First-principles data

the reaction Ti(CH3)2Cp2* → Ti(CH3)2(Cp)* + (Cp)* on Si/Ti-terminated C54-TiSi2(131) (axes a < b < c)
functional: RPBE//rev-vdW-DF2
remark: only an estimate, as no saddle converged
activation energy from the adsorbed reactant: 1.20 eV
Ea,app (from the gas-phase reactant): 0.75 eV

the reaction PH* → H* + P* on Mo/Si-terminated tetragonal MoSi2(110)
functional: r2SCAN+rVV10//rev-vdW-DF2
remark: the same calculation in rev-vdW-DF2 missed its lab check; the saddle is mainly another motion than the bond's breaking
activation energy from the adsorbed reactant: 0.21 eV

Mo(CH2CHCH2)4* dissociation to Mo(CH2CHCH2)3(CH2CHCH)* + H* on O/Mo(110) with 11.4 O atoms/nm², slab area 1.75 × 10⁻¹⁴ cm² per cell
functional: rev-vdW-DF2
remark: this method missed its lab check on clean surfaces' barriers; the layer has a lower arrangement that the search missed; the layer rearranges into a higher form than its reference, and a lower one may exist; a lower path may have been missed
activation energy from the adsorbed reactant: 1.45 eV
Ea,app (from the gas-phase reactant): 0.40 eV

reaction Co(acac)2* → Co(acac)* + acac* on Si-terminated CoSi2(111) precovered with 16.1 Si per nm², 1.49 nm² cell, acac: acetylacetonate
functional: optB88-vdW//rev-vdW-DF2
remark: the same calculation in rev-vdW-DF2 missed its lab check on clean surfaces' barriers; the barrier may be too high, as the path starts above the reactants' lowest state; the program warned about an electronic state
activation energy from the adsorbed reactant: 0.96 eV
Ea,app (from the gas-phase reactant): -1.21 eV
ΔETS relative to the clean surface (gas-phase reference for both): 0.13 eV

bond scission of adsorbed CF2O that gives CFO* and F* on iridium (100)
functional: RPBE//rev-vdW-DF2
remark: the reactant is unbound in this method, so this means little
activation energy from the adsorbed reactant: 0.10 eV

reaction Al(N(CH3)2)(iPr-amd)* → Al(iPr-amd)* + N(CH3)2* on Al/Cu-terminated η2-CuAl(001) (axes b < c < a), iPr-amd: N,N'-diisopropylacetamidinate
functional: RPBE//rev-vdW-DF2
activation energy from the adsorbed reactant: 0.85 eV

RuH2(PF3)4* → RuH2(PF3)3* + PF3* on Al-terminated RuAl(100) with 4.3 C2H5 nm⁻² preadsorbed, slab area 1.61 × 10⁻¹⁴ cm² per cell
functional: optB88-vdW//rev-vdW-DF2
remark: the same calculation in rev-vdW-DF2 missed its lab check on clean surfaces' barriers; an adsorbed state may be short-lived; only a state on top of the layer, and a chemisorbed one may have been missed; the barrier may be too high, as the path starts above the reactants' lowest state
activation energy from the adsorbed reactant: 1.35 eV

reaction Al(CH3)* → Al* + CH3* on Al-terminated Al3Ti(110) precovered with 10.7 C per nm², slab area 1.4 × 10⁻¹⁴ cm² per cell
functional: optB88-vdW//rev-vdW-DF2
remark: the same calculation in rev-vdW-DF2 missed its lab check on clean surfaces' barriers; the surface itself rearranges; the layer has a lower arrangement that the search missed; the saddle has no imaginary mode on a rigid slab; may include a further rebuilding of the surface
activation energy from the adsorbed reactant: 0.72 eV

the reaction AlH2(dmap)* → AlH2* + dmap* on Al-terminated Ni2Al3(10-11), dmap: 1-dimethylamino-2-propoxide
functional: RPBE//rev-vdW-DF2
remark: the surface itself rearranges; the barrier may be too low, as DFT didn't follow the whole path; DFT didn't follow the whole path
activation energy from the adsorbed reactant: 1.45 eV
Ea,app (from the gas-phase reactant): 0.05 eV

reaction Al(CH3)3* → Al(CH3)2* + CH3* on Al/Ni-terminated NiAl(110) precovered with 1.2 dmap per nm², 1.64 nm² cell, dmap: 1-dimethylamino-2-propoxide
functional: optB88-vdW//rev-vdW-DF2
remark: the same calculation in rev-vdW-DF2 missed its lab check on clean surfaces' barriers; the layer rearranges into a lower form than its reference; counts from the reactant's rearranged layer; the top may be too high, as its layer is in a higher form than the reactant's; the search may have missed a lower arrangement of the layer
activation energy from the adsorbed reactant: 0.58 eV

CH2CH(CH2)NC(CH2)NC(CH2)CH2* → CH2C(CH2)NC(CH2)N* + CH2CHCH2* on the Ni/Si-terminated NiSi(010) surface (b < a < c)
functional: optB88-vdW//rev-vdW-DF2
remark: the same calculation in rev-vdW-DF2 missed its lab check
activation energy from the adsorbed reactant: 0.92 eV

the reaction Rh(cod)(Cp)* → Rh(cyclo[CCH2CH2CHCHCH2CH2CH])(Cp)* + H* on Rh(211), cod: 1,5-cyclooctadiene
functional: r2SCAN+rVV10//rev-vdW-DF2
remark: the same calculation in rev-vdW-DF2 missed its lab check; an adsorbate's ring lies on the surface, and has nearly left its metal; the slab's lower magnetic state isn't used
activation energy from the adsorbed reactant: 0.33 eV

the reaction ZrBr2* → ZrBr* + Br* on Si-terminated ZrSi2(021) (axes c < a < b)
functional: r2SCAN+rVV10//rev-vdW-DF2
remark: the same calculation in rev-vdW-DF2 missed its lab check
activation energy from the adsorbed reactant: 0.84 eV

reaction SiH4* → SiH3* + H* on Si-terminated PtSi(011) (axes b < a < c) precovered with 3.8 CH3 per nm², slab area 1.58 × 10⁻¹⁴ cm² per cell
functional: rev-vdW-DF2
remark: this method missed its lab check on clean surfaces' barriers
activation energy from the adsorbed reactant: 0.58 eV
activation energy of the reverse reaction from the separately adsorbed products: 1.82 eV
Ea,app (from the gas-phase reactant): 0.32 eV

the reaction CH3C(CH)(CH3)NH2* → CH3C(C)(CH3)NH2* + H* on W(110)
functional: rev-vdW-DF2
remark: this method missed its lab check
activation energy from the adsorbed reactant: 0.24 eV

H abstraction from HCOOH* to give COOH* and H* on Ru(10-15) bearing 1.8 PhEt per nm², 1.69 nm² cell, PhEt: ethylbenzene
functional: optB88-vdW//rev-vdW-DF2
remark: the same calculation in rev-vdW-DF2 missed its lab check on clean surfaces' barriers; an adsorbed state may be short-lived; the saddle is mainly another motion than the bond's breaking
activation energy from the adsorbed reactant: 0.16 eV

surface dissociation step CHOH* + * → HCO* + H* on Hf/N-terminated HfN(100)
functional: optB88-vdW//rev-vdW-DF2
remark: the same calculation in rev-vdW-DF2 missed its lab check
activation energy from the adsorbed reactant: 0.66 eV

reaction Si2H6* → 2 SiH3* on Ru/Si-terminated CsCl-type RuSi(110) precovered with 3.1 PF3 per nm², slab area 0.97 × 10⁻¹⁴ cm² per cell
functional: RPBE//rev-vdW-DF2
remark: an adsorbate has partly split; it may split as it lands; the barrier may be too low, as DFT didn't follow the whole path
activation energy from the adsorbed reactant: 0.90 eV

decomposition of adsorbed SiH3Cl to adsorbed SiH2Cl and adsorbed H on silicon-terminated tetragonal WSi2(112) with 9.6 extra silicon atoms preadsorbed per square nanometer, slab area 1.24 × 10⁻¹⁴ cm² per cell
functional: optB88-vdW//rev-vdW-DF2
remark: the same calculation in rev-vdW-DF2 missed its lab check on clean surfaces' barriers; the surface itself rearranges
activation energy from the adsorbed reactant: 0.66 eV
activation energy of the reverse reaction from the separately adsorbed products: 1.13 eV
Ea,app (from the gas-phase reactant): 0.01 eV

reaction Cu(hfac)(vtms)* → Cu(hfac)* + vtms* on Al-terminated θ-CuAl2(001) precovered with 1.6 hfac per nm², 1.83 nm² cell, hfac: hexafluoroacetylacetonate, vtms: vinyltrimethylsilane, SiC5H12
functional: RPBE//rev-vdW-DF2
remark: the surface itself rearranges; the layer rearranges into a higher form than its reference, and a lower one may exist; further bonds break past the saddle; the reactant is unbound in this method, so this means little
activation energy from the adsorbed reactant: 0.77 eV

the reaction Ir(PF3)* → Ir* + PF3* on Si-terminated IrSi(011) (axes b < a < c) precovered with 16.5 Si per nm², 1.57 nm² cell
functional: RPBE//rev-vdW-DF2
remark: the surface itself rearranges; the layer rearranges into a higher form than its reference, and a lower one may exist; only an estimate, as no saddle converged
activation energy from the adsorbed reactant: 1.06 eV

SiH3Cl* dissociation to SiH3* + Cl* on the (10-12) face of Si-terminated NbSi2 carrying 7.8 CH3O per nm², slab area 1.53 × 10⁻¹⁴ cm² per cell
functional: optB88-vdW//rev-vdW-DF2
remark: the same calculation in rev-vdW-DF2 missed its lab check on clean surfaces' barriers; the surface itself rearranges; an adsorbed state may be short-lived; it may split as it lands; the saddle has no imaginary mode on a rigid slab; the layer rearranges into a higher form than its reference, and a lower one may exist; the barrier may be too low, as DFT didn't follow the whole path
activation energy from the adsorbed reactant: 2.01 eV

the reaction Co(acac)2* → Co(CH3C(O)CHC(CH2)O)(acac)* + H* on Co/Si-terminated CoSi(100) precovered with 14.1 Si per nm², 1.56 nm² cell, acac: acetylacetonate
functional: rev-vdW-DF2
remark: this method missed its lab check on clean surfaces' barriers; the surface itself rearranges; an adsorbed state may be short-lived
activation energy from the adsorbed reactant: 1.26 eV

reaction NiCp(NO)* → Ni(Cp)* + NO* on Ni-terminated δ-Ni2Si(100) (axes b < a < c) precovered with 2.9 N(CH3)2 per nm², slab area 1.05 × 10⁻¹⁴ cm² per cell
functional: rev-vdW-DF2
remark: this method missed its lab check on clean surfaces' barriers; the layer rearranges into a higher form than its reference, and a lower one may exist; an adsorbate's ring lies on the surface, and has nearly left its metal; the barrier may be too high, as the path starts above the reactants' lowest state
activation energy from the adsorbed reactant: 0.66 eV